Computed values

[r2SCAN+rVV10] beryllium and zirconium co-doped AlN, rocksalt phase, at 8.33% and 8.33% of the cation sites, respectively, σ = 0, single SQS configuration, Al40Be4Zr4N48 (remark: not checked against measurements): cell length a = 4.097 Å
[ωB97M-V/SMD//B3LYP-D4] aqueous cleavage of the Zn-O bond of Zn(OH)(H2O)2-OIn(OH)2(H2O) (a cluster model of an oxide of In, Ga, Zn or Sn, such as IGZO or ITO) by water, +3 explicit H2O, pure H2O, hydrolysis (remark: this method missed its lab check; the metal has fewer neighbors than in many solids, so may react far more easily than its film; the metal may hold too few waters; ωB97M-V's barriers on metals are below measured ones; forms with a further bridge, which can be much lower, were left out): gas-phase ΔEel part of the activation Gibbs energy at 25 °C = 46.5 kJ/mol, solvation contribution to the Gibbs free energy of activation (implicit solvent, 25 °C) = -17.2 kJ/mol, ΔZPE term of the free-energy barrier ΔG‡ at 25 °C = 2.4 kJ/mol, thermal correction to ΔH‡ at 25 °C (ZPE not included) = -2.9 kJ/mol, ΔG‡ − ΔH‡ at 25 °C (entropic term, −TΔS‡) = 8.9 kJ/mol
[HSE06 hybrid DFT] Si dangling bond (backed by two C and one N) with added NH2 near the interface of nitrided SiO2 on 4H-SiC(11-20), 0.7 Å into the 4H-SiC from interface 2 (remark: one site in one model; the site was built around H, so may be tight; a lower structure may be missing; its depth differs with its charge; not checked against measurements): EB vs. free NH2 radical, positive if bound, constant charge 0 = 4.22 eV, binding energy (positive if bound) relative to a free NH2 radical (Fermi level at the VBM of 4H-SiC) = 2.81 eV, binding energy (positive if bound) relative to a free NH2 radical (Fermi level at mid-gap of 4H-SiC) = 4.22 eV, binding energy (positive if bound) relative to a free NH2 radical (Fermi level at the CBM of 4H-SiC) = 3.85 eV
[HSE06 ΔSCF on r2SCAN geometries] cubic yttrium oxide, complex of Ge at the Y position and an Y-site vacancy, charge -2, on the Y site with 6 O at 2.28 Å and the Y site with 6 O at 2.25 to 2.33 Å, atom: O with 3 Y at 2.13 to 2.24 Å, 2.6 Å from the defect (remark: such values missed their lab check): ΔBE(O 1s) vs. defect-free bulk = -1.30 eV